DFT results

At the PBEsol level, a C2GaSbSc4(11-20) slab (P-6m2) (slab thickness = 8.3 Å) shows a surface energy of 1.45 J/m².
At the r2SCAN level, an AlBaF6Li(11-20) slab (P312) (slab thickness = 10.3 Å) shows an electron affinity of 1.31 eV.
At the r2SCAN+rVV10 level, an AgPS(100) slab (Pnma) (slab thickness = 5.9 Å) shows an ionization energy of 4.70 eV.
At the r2SCAN+rVV10 level, Zr substituting for Ta (site 1 of 2) in MnTa2S4Se2 (P3m1) (1 in 8) (remark: not the ground state) shows a substitution energy of -0.83 eV.
At the r2SCAN level, Pb substituting for Ga in NiGa2O4 (I41/amd) (1 in 8) (remark: doubtful: the cells may be in different spin or electronic states, so their differences needn't come from the stated change) shows a density of states within about 0.4 eV of the Fermi level of 0.177 states/eV per atom, a spin polarisation near the Fermi level of -80.37 % and a largest spin moment on one atom of 1.647 μB.
At the rVV10 level, a freestanding sheet of PSe2Ti2 (R-3m) (1 ML) shows a density of states within about 0.2 eV of the Fermi level of 0.425 states/eV per atom.
According to HSE06, a CdMg2S2Se(010) slab (Cmc21) (slab thickness = 3.6 Å) has an electron affinity of 2.81 eV.
According to r2SCAN+D3(BJ)-ATM+SOC, Pd9Y2Zr (P4/mmm) has a density of states within about 0.4 eV of the Fermi level of 0.337 states/eV per atom.
According to HSE06, an AuPdSn(110) slab (I4mm) (slab thickness = 10.0 Å) has a theoretical band gap of 0.00 eV.
According to rSCAN, the neutral Si_Rh defect (5-fold site) in MgRh6Si4 (P-6m2) (supercell size: 33 atoms) has a density of states within about 0.4 eV of the Fermi level of 0.327 states/eV per atom.
At the PBEsol level, an Au2Ba8P(100) slab (C2/m) (slab thickness = 6.6 Å) shows a mean distance to the nearest neighbour of 3.066 Å, a distance between the film's outermost nuclei of 3.917 Å and a shortest distance between two atoms of 2.839 Å.
According to HSE06, the H_O defect in geikielite (magnesium titanate) (R-3) (1-in-24 replacement) has a substitution energy of 4.91 eV.